Calculated properties

HfI₄(g) + 4/3 Si₃H₈(g) → HfSi₂(s) + 2 SiI₂(g) + 16/3 H₂(g) / optB88-vdW//rev-vdW-DF2 (remark: this method missed its lab check, putting depositions too far uphill) / electronic reaction energy ΔE_r: 2.91 eV / ΔG at 200 °C with each gas at 1 bar: -0.01 eV / ΔG at 300 °C with each gas at 1 bar: -0.55 eV / ΔG at 400 °C with each gas at 1 bar: -1.11 eV
reaction Co(CH2CHCH2)(CO)3(g) + 3/2 HCHO(g) → Co(s) + 3/2 C2H2(g) + 9/2 CO(g) + 5/2 H2(g) / rev-vdW-DF2 (remark: this method missed its lab check, putting depositions too far uphill) / electronic reaction energy ΔE_r: 6.58 eV / ΔG at 200 °C with each gas at 1 bar: 1.89 eV / ΔG at 300 °C with each gas at 1 bar: 1.06 eV / ΔG at 400 °C with each gas at 1 bar: 0.24 eV
reaction Cu(acac)2(g) + 5/2 [AlH(CH3)2]2(g) → CuAl(s) + 2 Al(acac)(CH3)2(g) + 2 Al(CH3)3(g) + 5/2 H2(g), acac: acetylacetonate / rev-vdW-DF2 (remark: this method missed its lab check, putting depositions too far uphill) / electronic reaction energy ΔE_r: -4.03 eV / ΔG at 200 °C with each gas at 1 bar: -6.03 eV / ΔG at 300 °C with each gas at 1 bar: -6.41 eV / ΔG at 400 °C with each gas at 1 bar: -6.80 eV
the reaction 1/2 [RhCl(CO)2]2(g) + 1/12 B2H6(g) → Rh(s) + 1/6 BCl3(g) + 2 CO(g) + 1/2 HCl(g) / r2SCAN+rVV10//rev-vdW-DF2 (remark: this method missed its lab check, putting depositions too far uphill) / electronic reaction energy ΔE_r: 1.59 eV / ΔG at 200 °C with each gas at 1 bar: 0.07 eV / ΔG at 300 °C with each gas at 1 bar: -0.21 eV / ΔG at 400 °C with each gas at 1 bar: -0.49 eV
the reaction ZrCl4(g) + 2 Si2H6(g) → ZrSi2(s) + 2 SiCl2(g) + 6 H2(g) / optB88-vdW//rev-vdW-DF2 (remark: this method missed its lab check, putting depositions too far uphill) / electronic reaction energy ΔE_r: 2.89 eV / ΔG at 200 °C with each gas at 1 bar: -0.05 eV / ΔG at 300 °C with each gas at 1 bar: -0.59 eV / ΔG at 400 °C with each gas at 1 bar: -1.15 eV
reaction CoCp2(g) + 2 SiH2I2(g) → CoSi2(s) + 2/3 CpH(g) + 10/3 C2H2(g) + 5/3 H2(g) + 2 I2(g) / optB88-vdW//rev-vdW-DF2 (remark: this method missed its lab check, putting depositions too far uphill) / electronic reaction energy ΔE_r: 7.58 eV / ΔG at 200 °C with each gas at 1 bar: 4.20 eV / ΔG at 300 °C with each gas at 1 bar: 3.56 eV / ΔG at 400 °C with each gas at 1 bar: 2.92 eV
the reaction 3 TaSi2(s) + TaH3Cp2(g) → 6 SiC(s) + 4 TaC(s) + 13/2 H2(g) / rev-vdW-DF2 (remark: this method missed its lab check, putting depositions too far uphill) / electronic reaction energy ΔE_r: -5.45 eV / ΔG at 200 °C with each gas at 1 bar: -9.42 eV / ΔG at 300 °C with each gas at 1 bar: -9.99 eV / ΔG at 400 °C with each gas at 1 bar: -10.57 eV
the reaction NiCp(NO)(g) + 2 SiH3N(CH3)2(g) → NiSi2(s) + 3/5 CpH(g) + C2H2(g) + 3 HCN(g) + CO(g) + 36/5 H2(g) / optB88-vdW//rev-vdW-DF2 (remark: this method missed its lab check, putting depositions too far uphill) / electronic reaction energy ΔE_r: 6.54 eV / ΔG at 200 °C with each gas at 1 bar: -1.02 eV / ΔG at 300 °C with each gas at 1 bar: -2.31 eV / ΔG at 400 °C with each gas at 1 bar: -3.62 eV
net deposition reaction MoBr₄ (g) + 12 SiHCl₃ (g) -> MoSi₂ (s) + 4 SiBrCl₃ (g) + 6 SiCl₄ (g) + 6 H₂ (g) / rev-vdW-DF2 (remark: this method missed its lab check, putting depositions too far uphill) / electronic reaction energy ΔE_r: -3.33 eV / ΔG at 200 °C with each gas at 1 bar: -4.17 eV / ΔG at 300 °C with each gas at 1 bar: -4.30 eV / ΔG at 400 °C with each gas at 1 bar: -4.44 eV
reaction TiCpCl3(g) + 1/2 H2(g) + NH3(g) → TiN(s) + CpH(g) + 3 HCl(g) / optB88-vdW//rev-vdW-DF2 (remark: this method missed its lab check, putting depositions too far uphill) / electronic reaction energy ΔE_r: 1.98 eV / ΔG at 200 °C with each gas at 1 bar: 0.82 eV / ΔG at 300 °C with each gas at 1 bar: 0.64 eV / ΔG at 400 °C with each gas at 1 bar: 0.45 eV
reaction Ni(dmap)2(g) → Ni(s) + 3 C(s) + CO2(g) + N2(g) + 6 CH4(g), dmap: 1-dimethylamino-2-propoxide / r2SCAN+rVV10//rev-vdW-DF2 (remark: this method missed its lab check, putting depositions too far uphill) / electronic reaction energy ΔE_r: -3.03 eV / ΔG at 200 °C with each gas at 1 bar: -8.68 eV / ΔG at 300 °C with each gas at 1 bar: -9.73 eV / ΔG at 400 °C with each gas at 1 bar: -10.75 eV
reaction 5 MoH2Cp2(g) + 3 SiH3CH3(g) → Mo5Si3(s) + 53/5 CpH(g) + 36/5 H2(g) / optB88-vdW//rev-vdW-DF2 (remark: this method missed its lab check, putting depositions too far uphill) / electronic reaction energy ΔE_r: 0.70 eV / ΔG at 200 °C with each gas at 1 bar: -6.13 eV / ΔG at 300 °C with each gas at 1 bar: -7.50 eV / ΔG at 400 °C with each gas at 1 bar: -8.85 eV
reaction 1/2 [ScI3]2(g) + 5/2 SiH4(g) → ScSi(s) + 3/2 SiI2(g) + 5 H2(g) / r2SCAN+rVV10//rev-vdW-DF2 (remark: this method missed its lab check, putting depositions too far uphill) / electronic reaction energy ΔE_r: 3.60 eV / ΔG at 200 °C with each gas at 1 bar: 1.39 eV / ΔG at 300 °C with each gas at 1 bar: 0.97 eV / ΔG at 400 °C with each gas at 1 bar: 0.55 eV
the reaction 9 Mo2N(s) + (CH3)3CNH2(g) → 4 Mo2C(s) + 10 MoN(s) + 11/2 H2(g) / rev-vdW-DF2 (remark: not checked against measurements) / electronic reaction energy ΔE_r: -1.06 eV / ΔG at 200 °C with each gas at 1 bar: -4.14 eV / ΔG at 300 °C with each gas at 1 bar: -4.53 eV / ΔG at 400 °C with each gas at 1 bar: -4.91 eV
reaction Ni(acac)2(g) + 6 Zn(C2H5)2(g) → Ni(s) + 6 Zn(g) + 15 C2H4(g) + 4 CO(g) + 7 H2(g), acac: acetylacetonate / RPBE//rev-vdW-DF2 (remark: this method missed its lab check, putting depositions too far uphill) / electronic reaction energy ΔE_r: 16.15 eV / ΔG at 200 °C with each gas at 1 bar: -2.17 eV / ΔG at 300 °C with each gas at 1 bar: -5.48 eV / ΔG at 400 °C with each gas at 1 bar: -8.78 eV
reaction TiI4(g) + 2 SiHCl3(g) + 2 H2(g) → TiSi(s) + SiCl4(g) + 2 HCl(g) + 4 HI(g) / optB88-vdW//rev-vdW-DF2 (remark: this method missed its lab check, putting depositions too far uphill) / electronic reaction energy ΔE_r: 4.89 eV / ΔG at 200 °C with each gas at 1 bar: 3.56 eV / ΔG at 300 °C with each gas at 1 bar: 3.31 eV / ΔG at 400 °C with each gas at 1 bar: 3.07 eV